Simulation summary

compound  system  theory  remark  result
Si(110), with one H on each top Si atom  etch step H(g) → H (on the site's own Si), with the surface's Si-Si (the named bond) parted (the first reaction of H• near the Si-Si back bond of (*Si)(*SiH)SiH2; once the site has reacted with 1 H2), 1.25 nm² cell  r2SCAN+rVV10  this method missed its lab check on barriers; another bond may react more easily; no saddle was found; semilocal DFT tends to lower or remove radicals' barriers  barrier height above the first point on the reaction path 0.00 eV
α-quartz SiO2(0001) with 9.7 F per nm²  etch step (*O)2SiF2 + CF4(g) → (*O)SiF3 + *OCF3 (CF4 breaking the Si-O back bond), 1.44 nm² cell  rev-vdW-DF2//r2SCAN+rVV10  r2SCAN+rVV10 missed its lab check on barriers  barrier height ΔE‡ above the adsorbed pre-reaction complex 3.74 eV; TS energy relative to isolated reactants 3.60 eV; backward barrier 1.96 eV; effective activation energy Ea,eff (greatest rise from any state to any later state) 3.74 eV
amorphous Al2O3 with 7.2 OH per nm²  reaction APTES → C9H22NO3Si* + H* (by N-H scission; APTES = (3-aminopropyl)triethoxysilane), 1.11 nm² cell  HSE06-D3(BJ)//r2SCAN+rVV10  r2SCAN+rVV10 missed its lab check on barriers; crowded by its periodic images; one patch of a glass that a learned potential made; the slab has a lower form  barrier height measured from the adsorbed state 1.58 eV; ETS relative to the separated reactants -0.77 eV
chlorine-passivated Si0.5Ge0.5(100)-2×1 surface with a single Cl bonded to every dimer atom  etch step Cl2(g) → Cl (on the site's neighbour Ge and the site's own Ge) + Cl (on the site's own Ge), with the surface's Ge-Ge parted (the first reaction of Cl2 near the Ge-Si back bond of (*Ge)(*Si)GeCl2; once the site has reacted with 1 Cl2), at a site with one Ge that starts bonded to Cl at 2.18, Cl at 2.27, Si at 2.44 and Ge at 2.52 Å, 1.22 nm² cell  RPBE//r2SCAN+rVV10  r2SCAN+rVV10 missed its lab check on barriers; another bond may react more easily; includes the strain of a crowded layer; one random arrangement of the alloy  barrier height ΔE‡ above the adsorbed pre-reaction complex 1.19 eV; TS energy relative to isolated reactants 1.30 eV; backward barrier 1.85 eV; effective activation energy Ea,eff (greatest rise from any state to any later state) 1.30 eV
non-crystalline HfO2 with 6.7 surface OH groups per square nanometer  reaction RuCp2 → Ru(C5H5)* + C5H5* (RuCp2 = bis(cyclopentadienyl)ruthenium), 1.19 nm² cell  rev-vdW-DF2//r2SCAN+rVV10  r2SCAN+rVV10 missed its lab check on barriers; a higher saddle may lie on the way; a lower path may exist; crowded by its periodic images; one patch of a glass that a learned potential made; the saddle covers only part of the step; the saddle may be that of another motion  barrier height measured from the adsorbed state 2.81 eV; ETS relative to the separated reactants 1.92 eV
β-Si3N4(0001) slab carrying 6.0 OH and 6.0 NH surface groups per nm²  reaction RuCpEt(CO)2 → Ru(C5H5)Et(CO)* + CO (RuCpEt(CO)2 = dicarbonyl(cyclopentadienyl)(ethyl)ruthenium), 1.50 nm² cell  rev-vdW-DF2//r2SCAN+rVV10  r2SCAN+rVV10 missed its lab check on barriers; the slab has a lower form  barrier height measured from the adsorbed state 2.11 eV; ETS relative to the separated reactants 1.53 eV
bare tungsten(110)  reaction Hf(MeCp)2Me(OMe) → Hf(MeCp)2(OMe)* + Me* (Hf(MeCp)2Me(OMe) = methoxo(methyl)bis(methylcyclopentadienyl)hafnium) at a full inhibitor layer of acetic acid (bound by AcOH → C2H3O2* + ½ H2; 7.4 per nm²), 1.48 nm² cell  optB88-vdW//r2SCAN+rVV10  not checked against measurements; from a constrained structure, not a true saddle; its electronic state is in doubt  barrier height measured from the adsorbed state 7.12 eV
Cu(100), with half a layer of Cl in fourfold hollows (c(2×2))  reaction Cl* + BuSH → SBu* + HCl (BuSH = butanethiol), 1.01 nm² cell  RPBE//r2SCAN+rVV10  r2SCAN+rVV10 missed its lab check on barriers  barrier height measured from the adsorbed state 1.70 eV; ETS relative to the separated reactants 1.98 eV